DFT results

Q: What does SOGGA11 give for a neutral N vacancy (site 2 of 8) in GaAl4B3N8 (Cm) (32-atom cell, from the pure elements) (remark: doubtful: it includes the strain energy of another functional's geometry)?
A: The E_form is 4.3 eV.

Q: What does rVV10 give for a neutral Hf vacancy (next to 4 Se and 2 Te) in HfSeTe (No. 8) (27-atom supercell, referenced to the pure elements)?
A: The E_form is 4.9 eV.

Task: estimate the r2SCAN+D3(BJ)+SOC result for a neutral Cu vacancy in Mg3Y2Cu (R-3m) (24-atom cell, from the pure elements).
Answer: E_form 1.2 eV

Task: estimate the r2SCAN+SOC result for a neutral Sc-on-Ga antisite (next to 2 Co, 7 Ga and 2 Sc) in Sc₂CoNiGa₁₀ (No. 123) (28-atom supercell, referenced to the pure elements).
Answer: E_form 0.0 eV

Q: What does AM05 give for a neutral Pt vacancy (next to 5 Al and 3 Ni) in Pt₂NiAl₃ (No. 160) (24-atom supercell, referenced to the pure elements) (remark: doubtful: it includes the strain energy of another functional's geometry)?
A: The E_form is 2.7 eV.

Task: estimate the rev-vdW-DF2 result for a neutral Pd vacancy (site 3 of 3) in Ca₄RhPd₃ (No. 123) (32-atom supercell, referenced to the pure elements) (remark: doubtful: it includes the strain energy of another functional's geometry).
Answer: E_form 1.0 eV

Q: What does DFT-HSE06 give for a neutral F interstitial in InGa3Se4Te2 (Cm) (30-atom cell, from the pure elements) (remark: doubtful: it includes the strain energy of another functional's geometry)?
A: The E_form is -1.6 eV.

Q: What does DFT-HSE06 give for a neutral Ir vacancy in SrIrRh2Ga4 (R-3m) (32-atom cell, from the pure elements) (remark: doubtful: it includes the strain energy of another functional's geometry)?
A: The E_form is 0.8 eV.

Task: estimate the PET-MAD-S 1.6 (machine-learned potential) result for a neutral Nb-on-Sn antisite in K2NbSnO6 (Fm-3m) (40-atom cell, from the pure elements).
Answer: E_form -6.5 eV

Q: What does DFT-r2SCAN give for a neutral native Mg interstitial in Sr₂MgIr₄Sb₃ (No. 115) (30-atom supercell, referenced to the pure elements)?
A: The E_form is 2.6 eV.

Task: estimate the PET-OMat-S (machine-learned potential) result for a neutral W-on-Ru antisite in WRuGe2 (Fm-3m) (32-atom cell, from the pure elements).
Answer: E_form 0.6 eV

Q: What does DFT-r2SCAN give for a neutral Cd-on-Te antisite (site 4 of 4) in ordered Cd₀.₂₅Zn₀.₇₅Te (No. 160) (32-atom supercell, referenced to the pure elements)?
A: The E_form is 3.4 eV.